With r²SCAN, we obtain for Sc2Pt2Ga (C2/c) a permittivity at 633 nm (ε1) of -2.0 and a permittivity at 633 nm (ε2) of 15.

Calculations on intermetallic TaMn2Ni9 (No. 123) with r2SCAN with spin–orbit coupling yield a spin magnetisation of 0.95 T.

Calculations on C9H18Cl4N3O2P3 (P-1) with r2SCAN with spin–orbit coupling yield a valence spin splitting of 0.00 meV, a valence spin splitting coefficient α of 0.00 eV Å, a conduction spin splitting of 0.00 meV and a conduction spin splitting coefficient α of 0.00 eV Å.

Calculations on intermetallic Zn2Al (No. 139) with r²SCAN yield a field gradient Vzz (Zn) of -0.55 ×10²¹ V/m², a field gradient's asymmetry (Zn) of 0.00, a quadrupole coupling size (Zn) of 1.62 MHz, a highest NQR line (Zn) of 0.485 MHz, a field gradient Vzz (Al) of 0.65 ×10²¹ V/m² and a field gradient's asymmetry (Al) of 0.00.

Calculations on intermetallic Mn2TiSn (No. 225) with r²SCAN yield a unscreened plasma energy of free electrons of 3.95 eV, a lowest plasmon of 15.95 eV, a plasmonic quality −ε1/ε2 at 633 nm of 0.10, a sunlight absorbed by an opaque piece of 47 %, a daylight through a 10 nm film of 26 % and a mean interband ε2 from 800 to 2500 nm of 25.

With r²SCAN, we obtain for Sr2Pt6AlP (strontium platinum aluminum phosphide) (No. 166) an interband ε2 (0.5 eV) of 61, an interband ε2 (0.75 eV) of 36, an interband ε2 (1 eV) of 24, an interband ε2 (1.25 eV) of 18, an interband ε2 (1.5 eV) of 16 and an interband ε2 (2 eV) of 17.

Calculations on intermetallic ScRhBi2 (No. 129) with r²SCAN yield a plasma frequency of 4.46 eV, a rms Fermi velocity of 6.21 ×10⁵ m/s, a resistivity times mean free path of 17.9 ×10⁻¹⁶ Ω m², a lowest plasma frequency of 3.32 eV, a highest plasma frequency of 4.93 eV and a resistivity times mean free path along best axis of 15.2 ×10⁻¹⁶ Ω m².

Calculations on KCdSnBr5 (potassium cadmium tin bromide) (No. 15) with r2SCAN+rVV10 yield a field gradient Vzz (K) of 1.75 ×10²¹ V/m², a field gradient's asymmetry (K) of 0.04, a quadrupole coupling size (K) of 2.55 MHz, a highest NQR line (K) of 1.28 MHz, a field gradient Vzz (Cd) of -3.63 ×10²¹ V/m² and a field gradient's asymmetry (Cd) of 0.71.

With r²SCAN, we obtain for Cs2RbAgF6 (cesium rubidium silver fluoride) (No. 225) a Neel temperature of 12 K, a mean field temperature of 17 K, a Curie Weiss temperature of -17 K and a magnon bandwidth of 4.4 meV.

With r²SCAN, we obtain for intermetallic CaLa4Al2 (No. 166) an absorption of a small sphere in water (400 to 700 nm) of 18 μm²/μm³ and an absorption of a small sphere in water (700 to 1350 nm) of 4.7 μm²/μm³.

With r2SCAN+rVV10, we obtain for ordered Sr0.5Ca2.5P2 (No. 12) a gap slope with pressure of -232 meV/GPa, a computed gap slope with log volume of 7.10 eV and a hydrostatic bulk modulus of 30.6 GPa.

With r²SCAN, we obtain for intermetallic CrRh6Ga (No. 123) a mean Bader charge (Cr) of 1.05 e, a mean Bader charge (Rh) of -0.28 e and a mean Bader charge (Ga) of 0.66 e.

With r2SCAN+rVV10, we obtain for C12H16CuN4O4 (No. 14) an elastic constant (C46) of -1.1 GPa.

With r2SCAN+rVV10, we obtain for KPbYBr6 (potassium lead yttrium bromide) (No. 163) a volume of 36.6 Å³ per atom.

With r²SCAN, we obtain for Sc6Ru5Sb (scandium ruthenium antimonide) (No. 71) a field gradient Vzz (Sb) of -2.17 ×10²¹ V/m², a field gradient's asymmetry (Sb) of 0.67, a quadrupole coupling size (Sb) of 28.5 MHz and a highest NQR line (Sb) of 7.95 MHz.

Calculations on Pd5SbP (No. 123) with r²SCAN yield an electrons per atom (filled shells, P 3p) of 3.5 and a band centre from the Fermi level (filled shells, P 3p) of -5.63 eV.